Relaxed structures from a DFT study of these cases:
- bis(acetylacetonato)dicarbonylruthenium adsorbed on amorphous Si3N4 with 4.3 NH2 and 4.3 NH per nm²
- the reaction N-H* + Ru(acac)2(CO)2 → N-Ru(acac)(CO)2* + Hacac (Ru(acac)2(CO)2 = bis(acetylacetonato)dicarbonylruthenium) on amorphous Si3N4 with 4.3 NH2 and 4.3 NH per nm²
- the reaction Ru(acac)2(CO)2 → RuC12H14O6* (in which the surface's Si-N bond parts; Ru(acac)2(CO)2 = bis(acetylacetonato)dicarbonylruthenium) on amorphous Si3N4 with 4.3 NH2 and 4.3 NH per nm²
- the reaction Ru(acac)2(CO)2 → Ru(acac)2(CO)* + CO (Ru(acac)2(CO)2 = bis(acetylacetonato)dicarbonylruthenium) on amorphous Si3N4 with 4.3 NH2 and 4.3 NH per nm²

They can include metastable forms and reference structures, such as a clean host or a free molecule. Learned potentials proposed many of the starting structures, and made any amorphous part.

A slab (C12H70N92O6RuSi62), relaxed in r2SCAN+rVV10 with the first 78 atoms held:
243
Lattice="14.8504 0 0 -0.2059 15.6823 0 0 0 32.5" pbc="T T F"
H 13.02 4.703 6
H 5.492 12.544 6
H 11.577 2.737 6.169
H 2.224 5.796 6.18
H 4.048 10.578 6.169
H 9.546 13.637 6.18
H 4.895 0.087 6.398
H 6.408 2.757 6.418
H 12.217 7.928 6.398
H 13.73 10.598 6.418
H 0.223 4.558 6.589
H 7.545 12.399 6.589
H 4.157 3.87 6.727
H 11.479 11.711 6.727
H 0.017 7.137 6.786
H 7.34 14.978 6.786
Si 12.192 3.86 6.898
Si 4.664 11.701 6.898
H 9.923 7.277 7.009
H 2.395 15.118 7.009
H 13.265 0.943 7.178
H 5.736 8.784 7.178
N 12.342 7.451 7.282
N 4.814 15.292 7.282
H 1.965 1.413 7.474
N 8.97 2.868 7.483
N 0.587 4.529 7.536
Si 2.178 5.07 7.478
H 9.287 9.254 7.474
N 1.441 10.709 7.483
N 7.909 12.37 7.536
Si 9.501 12.911 7.478
N 3.631 4.099 7.553
H 8.647 6.42 7.608
H 5.314 6.986 7.606
N 10.953 11.94 7.553
H 1.118 14.262 7.608
H 12.636 14.827 7.606
Si 7.124 2.7 7.714
N 10.98 4.927 7.706
Si 14.446 10.541 7.714
N 3.452 12.768 7.706
N 5.484 6.014 7.828
N 12.807 13.855 7.828
Si 10.975 6.671 7.867
Si 13.918 7.426 7.882
Si 3.447 14.512 7.867
Si 6.389 15.267 7.882
N 8.33 5.551 8.019
N 0.802 13.392 8.019
N 13.073 3.293 8.275
N 5.545 11.134 8.275
N 2.119 1.667 8.433
Si 9.514 4.366 8.401
N 9.441 9.508 8.433
Si 1.986 12.207 8.401
N 6.909 1.189 8.522
Si 13.011 1.568 8.501
N 14.232 9.03 8.522
Si 5.483 9.41 8.501
Si 4.238 5.205 8.708
Si 11.56 13.046 8.708
Si 14.318 4.451 8.774
Si 6.811 5.541 8.783
N 2.79 6.118 8.839
Si 6.79 12.292 8.774
Si 14.133 13.382 8.783
N 10.112 13.959 8.839
Si 9.845 1.893 8.914
N 6.641 3.792 8.904
Si 2.317 9.734 8.914
N 13.964 11.633 8.904
N 11.346 1.037 8.985
N 3.818 8.878 8.985
N 14.023 6.166 9.137
N 6.495 14.007 9.137
N 10.729 7.092 9.543
N 3.201 14.934 9.543
Si 3.125 1.018 9.625
N 14.385 1.118 9.61
Si 0.932 2.157 9.613
Si 10.456 8.867 9.629
N 6.859 9.014 9.558
Si 8.282 10.038 9.613
N 9.854 3.392 9.79
Si 2.903 7.545 9.832
N 2.353 11.227 9.773
Si 10.225 15.392 9.833
N 9.024 0.711 9.895
N 1.499 8.543 9.878
N 4.598 1.692 9.998
Si 5.535 3.095 10.035
N 0.442 3.77 9.987
N 11.929 9.547 10.002
Si 12.873 10.94 10.037
N 7.768 11.634 9.997
Si 7.375 1.09 10.221
Si 14.705 8.909 10.204
N 4.682 4.539 10.34
N 6.419 6.393 10.314
N 12.036 12.411 10.336
N 13.935 14.194 10.399
N 2.086 1.768 10.818
Si 13.784 6.351 10.818
N 9.464 9.712 10.806
Si 6.25 14.193 10.822
Si 6.984 7.88 10.895
Si 14.614 0.009 11.078
N 6.773 2.487 11.099
Si 11.009 6.272 11.103
N 14.122 10.305 11.063
Si 3.449 14.122 11.118
N 6.337 0.119 11.248
N 13.662 7.957 11.245
N 12.488 5.345 11.262
N 4.953 13.194 11.299
Si 2.656 11.242 11.429
N 10.863 15.223 11.441
Si 10.168 3.428 11.455
Si 5.72 5.375 11.509
N 3.521 7.378 11.452
Si 13.08 13.189 11.529
Si 4.896 1.007 11.617
Si 0.69 4.367 11.591
N 0.395 6.003 11.557
N 8.424 7.321 11.615
Si 12.24 8.864 11.611
Si 8.025 12.199 11.614
N 7.7 13.829 11.585
N 2.371 12.932 11.695
N 11.696 2.689 11.839
N 9.94 5.107 11.758
N 4.185 10.507 11.844
N 11.065 7.688 12.143
N 3.501 15.522 12.142
Si 2.651 2.677 12.223
N 2.313 4.349 12.154
Si 10.012 10.52 12.25
N 9.637 12.189 12.218
N 13.688 0.813 12.301
Si 11.941 0.98 12.267
N 6.165 8.603 12.263
Si 4.413 8.786 12.275
N 0.815 15.058 12.297
Si 12.709 4.026 12.405
N 7.162 4.762 12.371
Si 8.51 5.796 12.428
Si 5.19 11.837 12.395
N 14.411 12.473 12.425
N 9.069 2.664 12.524
Si 7.431 3.076 12.547
Si 3.098 5.923 12.516
H 0.536 6.46 12.455
N 1.558 10.436 12.462
Si -0.099 10.8 12.545
Si 10.447 13.783 12.519
H 7.871 14.324 12.455
N 4.286 2.31 12.586
N 14.37 3.544 12.574
N 11.67 10.206 12.574
N 6.864 11.334 12.583
Si 0.98 13.392 12.58
Si 9.456 7.975 12.841
N 4.745 5.657 12.891
N 12.093 13.536 12.899
Si 2.273 0.23 13.185
Si 14.673 1.982 13.24
H 9.477 2.062 13.23
Si 7.162 9.746 13.219
H 1.991 9.906 13.211
N 1.567 1.842 13.301
H 4.806 2.74 13.34
N 8.94 9.566 13.314
H 12.059 10.341 13.501
H 5.055 5.166 13.719
H 12.393 12.998 13.701
N 2.098 6.473 13.794
N 9.453 14.333 13.8
N 11.321 0.926 13.897
N 8.983 6.66 13.88
N 3.817 8.748 13.912
N 4.577 12.369 13.934
N 6.692 2.532 14.014
N 12.255 4.631 13.951
H 11.34 5.05 14.034
N 14.115 10.111 14.007
H 14.266 9.115 14.129
H 2.515 12.451 14.074
H 4.573 13.369 14.116
H 6.596 1.543 14.204
H 2.203 7.398 14.181
N 1.588 12.883 14.184
H 9.545 15.26 14.186
H 11.623 0.094 14.394
H 11.714 1.714 14.405
H 1.716 5.796 14.436
H 4.072 7.897 14.404
H 4.232 9.513 14.436
H 9.017 13.658 14.406
H 9.528 6.29 14.644
H 12.466 4.047 14.748
H 4.956 11.884 14.738
O 2.374 15.479 14.701
N 13.963 1.976 14.816
N 6.507 9.696 14.825
H 14.44 10.582 14.843
H 6.971 3.01 14.861
H 14.655 14.635 14.906
H 7.073 14.942 14.924
H 6.386 8.753 15.175
H 13.855 1.072 15.256
O 3.727 3.57 15.289
C 1.428 13.325 15.417
H 14.432 2.582 15.475
H 7.099 10.187 15.486
C 3.555 2.468 15.59
C 0.195 14.089 15.765
O 4.789 15.573 15.823
H 6.678 13.66 16.049
C 6.953 14.718 15.985
H 14.291 13.364 16.091
H 2.83 11.928 16.191
Ru 3.215 0.836 16.342
C 2.337 12.871 16.402
H 7.895 14.873 16.508
H 0.386 14.763 16.596
C 5.831 15.543 16.551
C 1.631 1.559 16.927
O 0.7 2.038 17.408
C 2.842 13.613 17.453
O 2.649 14.865 17.645
C 6.204 0.488 17.789
O 4.076 1.54 18.093
H 7.162 0.359 18.275
H 3.889 11.888 18.262
H 4.723 13.458 18.45
C 5.249 1.253 18.477
C 3.754 12.952 18.453
H 3.333 13.087 19.452
C 5.601 1.801 19.832
H 5.285 2.841 19.899
H 6.664 1.719 20.049
H 5.042 1.244 20.588
